We ran transition-state theory on PBE0-D3(BJ) on the gas-phase reaction SiH2Cl2 + H2O → SiHCl2(OH) + H2 (remark: not checked against measurements; the barrier from the reactants' complex may be much higher) and found that its log10(k$_{obs}$/s⁻¹) under pseudo-first-order conditions, 100 Pa co-reactant, 200 °C is -11.2, its log10(k$_{obs}$/s⁻¹) under pseudo-first-order conditions, 100 Pa co-reactant, 300 °C is -8.7 and its log10(k$_{obs}$/s⁻¹) under pseudo-first-order conditions, 100 Pa co-reactant, 400 °C is -7.0.
When the gas-phase reaction B(NEt2)3 + H2S → B(NEt2)2(SH) + HNEt2 is calculated with transition-state theory on CCSD(T)//PBE0-D3(BJ) (remark: not checked against measurements; the barrier from the reactants' complex may be much higher), the log10(k$_{obs}$/s⁻¹) under pseudo-first-order conditions, 100 Pa co-reactant, 200 °C is -6.3, the log10(k$_{obs}$/s⁻¹) under pseudo-first-order conditions, 100 Pa co-reactant, 300 °C is -4.7 and the log10(k$_{obs}$/s⁻¹) under pseudo-first-order conditions, 100 Pa co-reactant, 400 °C is -3.6.
We ran transition-state theory on CCSD(T)//PBE0-D3(BJ) on the gas-phase reaction SiH2(NHtBu)2 + HF → SiH2F(NHtBu) + tBuNH2 (remark: not checked against measurements; the barrier from the reactants' complex may be much higher) and found that its log10(k$_{obs}$/s⁻¹) under pseudo-first-order conditions, 100 Pa co-reactant, 200 °C is 0.8, its log10(k$_{obs}$/s⁻¹) under pseudo-first-order conditions, 100 Pa co-reactant, 300 °C is 1.1 and its log10(k$_{obs}$/s⁻¹) under pseudo-first-order conditions, 100 Pa co-reactant, 400 °C is 1.2.
When the gas-phase reaction HfMe4 + H2O → HfMe3(OH) + CH4 is calculated with transition-state theory on ωB97M-V//PBE0-D3(BJ) (remark: not checked against measurements; a structure keeps a stray imaginary mode; the reactants first form a complex; the barrier from the reactants' complex may be much higher), the log10(k$_{obs}$/s⁻¹) under pseudo-first-order conditions, 100 Pa co-reactant, 200 °C is 3.6, the log10(k$_{obs}$/s⁻¹) under pseudo-first-order conditions, 100 Pa co-reactant, 300 °C is 3.5 and the log10(k$_{obs}$/s⁻¹) under pseudo-first-order conditions, 100 Pa co-reactant, 400 °C is 3.5.
We ran transition-state theory on PBE0-D3(BJ) on the gas-phase reaction SnMe(NMe2)3 + HF → SnF(NMe2)3 + CH4 (remark: not checked against measurements; the barrier from the reactants' complex may be much higher) and found that its log10(k$_{obs}$/s⁻¹) under pseudo-first-order conditions, 100 Pa co-reactant, 200 °C is -7.0, its log10(k$_{obs}$/s⁻¹) under pseudo-first-order conditions, 100 Pa co-reactant, 300 °C is -5.4 and its log10(k$_{obs}$/s⁻¹) under pseudo-first-order conditions, 100 Pa co-reactant, 400 °C is -4.2.
We ran transition-state theory on ωB97M(2)//PBE0-D3(BJ) on the gas-phase reaction ZrMe4 + NH3 → ZrMe3(NH2) + CH4 (remark: not checked against measurements; the barrier from the reactants' complex may be much higher) and found that its log10(k$_{obs}$/s⁻¹) under pseudo-first-order conditions, 100 Pa co-reactant, 200 °C is -0.7, its log10(k$_{obs}$/s⁻¹) under pseudo-first-order conditions, 100 Pa co-reactant, 300 °C is 0.1 and its log10(k$_{obs}$/s⁻¹) under pseudo-first-order conditions, 100 Pa co-reactant, 400 °C is 0.6.
We ran transition-state theory on ωB97M(2)//PBE0-D3(BJ) on the gas-phase reaction SiHMe(OEt)2 + HF → SiHF(OEt)2 + CH4 (remark: not checked against measurements; the barrier from the reactants' complex may be much higher) and found that its log10(k$_{obs}$/s⁻¹) under pseudo-first-order conditions, 100 Pa co-reactant, 200 °C is -13.4, its log10(k$_{obs}$/s⁻¹) under pseudo-first-order conditions, 100 Pa co-reactant, 300 °C is -10.7 and its log10(k$_{obs}$/s⁻¹) under pseudo-first-order conditions, 100 Pa co-reactant, 400 °C is -8.8.
We ran transition-state theory on r2SCAN-D4//PBE0-D3(BJ) on the gas-phase reaction SnEt4 + H2S → SnEt3(SH) + C2H6 (remark: not checked against measurements; the barrier from the reactants' complex may be much higher) and found that its log10(k$_{obs}$/s⁻¹) under pseudo-first-order conditions, 100 Pa co-reactant, 200 °C is -10.1, its log10(k$_{obs}$/s⁻¹) under pseudo-first-order conditions, 100 Pa co-reactant, 300 °C is -7.9 and its log10(k$_{obs}$/s⁻¹) under pseudo-first-order conditions, 100 Pa co-reactant, 400 °C is -6.3.
When the gas-phase reaction LaCp3 + NH3 → LaCp2(NH2) + CpH is calculated with transition-state theory on r2SCAN-D4//PBE0-D3(BJ) (remark: not checked against measurements; the saddle lies below the separated products; the barrier from the reactants' complex may be much higher), the log10(k$_{obs}$/s⁻¹) under pseudo-first-order conditions, 100 Pa co-reactant, 200 °C is -4.9, the log10(k$_{obs}$/s⁻¹) under pseudo-first-order conditions, 100 Pa co-reactant, 300 °C is -3.5 and the log10(k$_{obs}$/s⁻¹) under pseudo-first-order conditions, 100 Pa co-reactant, 400 °C is -2.5.
When the gas-phase reaction MgCp2 + HF → MgCpF + CpH is calculated with transition-state theory on ωB97M-V//PBE0-D3(BJ) (remark: not checked against measurements; the reactants first form a complex; the barrier from the reactants' complex may be much higher), the log10(k$_{obs}$/s⁻¹) under pseudo-first-order conditions, 100 Pa co-reactant, 200 °C is 5.9, the log10(k$_{obs}$/s⁻¹) under pseudo-first-order conditions, 100 Pa co-reactant, 300 °C is 5.4 and the log10(k$_{obs}$/s⁻¹) under pseudo-first-order conditions, 100 Pa co-reactant, 400 °C is 5.2.
When the gas-phase reaction SiBr4 + HF → SiFBr3 + HBr is calculated with transition-state theory on ωB97M(2)//PBE0-D3(BJ) (remark: not checked against measurements; the barrier from the reactants' complex may be much higher), the log10(k$_{obs}$/s⁻¹) under pseudo-first-order conditions, 100 Pa co-reactant, 200 °C is -10.9, the log10(k$_{obs}$/s⁻¹) under pseudo-first-order conditions, 100 Pa co-reactant, 300 °C is -8.4 and the log10(k$_{obs}$/s⁻¹) under pseudo-first-order conditions, 100 Pa co-reactant, 400 °C is -6.6.
When the gas-phase reaction HfCl4 + NH3 → HfCl3(NH2) + HCl is calculated with transition-state theory on ωB97M-V//PBE0-D3(BJ) (remark: not checked against measurements; the saddle lies below the separated products; the barrier from the reactants' complex may be much higher), the log10(k$_{obs}$/s⁻¹) under pseudo-first-order conditions, 100 Pa co-reactant, 200 °C is -4.6, the log10(k$_{obs}$/s⁻¹) under pseudo-first-order conditions, 100 Pa co-reactant, 300 °C is -3.2 and the log10(k$_{obs}$/s⁻¹) under pseudo-first-order conditions, 100 Pa co-reactant, 400 °C is -2.2.
We ran transition-state theory on ωB97M-V//PBE0-D3(BJ) on the gas-phase reaction ReO3Me + H2O → ReO3(OH) + CH4 (remark: not checked against measurements; the barrier from the reactants' complex may be much higher) and found that its log10(k$_{obs}$/s⁻¹) under pseudo-first-order conditions, 100 Pa co-reactant, 200 °C is -15.0, its log10(k$_{obs}$/s⁻¹) under pseudo-first-order conditions, 100 Pa co-reactant, 300 °C is -11.9 and its log10(k$_{obs}$/s⁻¹) under pseudo-first-order conditions, 100 Pa co-reactant, 400 °C is -9.7.
When the gas-phase reaction Ru(EtCp)(dmpd) + HF → Ru(EtCp)F + Hdmpd (dmpd: 2,4-dimethylpentadienyl) is calculated with transition-state theory on ωB97M-V//PBE0-D3(BJ) (remark: not checked against measurements; the saddle lies below the separated products; unsure, as CCSD(T) disagrees; the barrier from the reactants' complex may be much higher), the log10(k$_{obs}$/s⁻¹) under pseudo-first-order conditions, 100 Pa co-reactant, 200 °C is -6.4, the log10(k$_{obs}$/s⁻¹) under pseudo-first-order conditions, 100 Pa co-reactant, 300 °C is -4.0 and the log10(k$_{obs}$/s⁻¹) under pseudo-first-order conditions, 100 Pa co-reactant, 400 °C is -3.0.
When the gas-phase reaction SiBr4 + H2S → SiBr3(SH) + HBr is calculated with transition-state theory on CCSD(T)//PBE0-D3(BJ) (remark: not checked against measurements; the barrier from the reactants' complex may be much higher), the log10(k$_{obs}$/s⁻¹) under pseudo-first-order conditions, 100 Pa co-reactant, 200 °C is -14.0, the log10(k$_{obs}$/s⁻¹) under pseudo-first-order conditions, 100 Pa co-reactant, 300 °C is -11.0 and the log10(k$_{obs}$/s⁻¹) under pseudo-first-order conditions, 100 Pa co-reactant, 400 °C is -8.9.
When the gas-phase reaction In(Me-amd) + H2O → In(OH) + HMe-amd (Me-amd: N,N'-dimethylacetamidinato) is calculated with transition-state theory on PBE0-D3(BJ) (remark: not checked against measurements; the saddle lies below the separated products; the reactants first form a complex; the barrier from the reactants' complex may be much higher), the log10(k$_{obs}$/s⁻¹) under pseudo-first-order conditions, 100 Pa co-reactant, 200 °C is 4.7, the log10(k$_{obs}$/s⁻¹) under pseudo-first-order conditions, 100 Pa co-reactant, 300 °C is 4.3 and the log10(k$_{obs}$/s⁻¹) under pseudo-first-order conditions, 100 Pa co-reactant, 400 °C is 3.9.